First-principles data

## Mn3NaTe4 in P63/mmc
DFT-r2SCAN results
calculated band gap: 0.00 eV